Simulation summary

amorphous In-Ga-Zn oxide (In:Ga:Zn = 3:1:1), O atom (bonded to 3 In and 1 Zn; 3.09 Å from the defect) at an O vacancy with one H 2.9 Å away (charge -1; as H on metal; the missing O was bonded to 2 In, 1 Ga and 1 Zn; the metals nearest to the vacant site are Ga at 1.4 Å, In at 2.0 Å, In at 2.2 Å, Zn at 2.4 Å and Ga at 3.2 Å)
functional: r2SCAN
remark: such values missed their lab check; a learned potential made the glass; the structure isn't a minimum in HSE06; it may ionize in a larger cell; metals trap two of the electrons, and in HSE06 such forms are almost never as stable as charge +1
NQCC C_Q for ¹⁷O: -2.33 MHz
asymmetry parameter η of the electric field gradient tensor: 0.66

(110) facet of CuCl, reaction Cu* + Cl* + CF3COOH(g) → Cu(CF3COO)* + HCl(g) at a top Cu atom (originally bonded to 3 Cl), 1.60 nm² cell
functional: rev-vdW-DF2//r2SCAN+rVV10
remark: not checked against measurements; the whole slab distorted, so it may not be the real surface
reaction energy of the ligand's uptake: 0.57 eV